O vacancy near the interface of SiO₂ on the polar faces of 4H-SiC, depth 0.7 Å from interface 2 into amorphous SiO₂, 4H-SiC C face (0001̄)
functional: HSE06
remark: one site in one model; one charge is only metastable; the defect moves or rebonds away from this site; this method missed its lab check
0/-2 CTL referenced to the 4H-SiC VBM: 3.61 eV
-1/-2 CTL referenced to the 4H-SiC VBM: 3.26 eV

4H-SiC, Mg_Si-C_Si associate, 4H polytype, charge -1, spin 1/2, on the quasi-cubic site of Si and the quasi-cubic site of Si, about C1 symmetry, nucleus: C with 4 Si at 1.88 to 1.90 Å, 2.91 Å from the atom with the most spin
functional: DD-PBE0 on HSE06 geometries
isotropic HFCC for ¹³C: 11.2 MHz
b(¹³C) (where A∥ = a + 2b): 4.78 MHz
Voronoi spin population of the atom: 0.043 electrons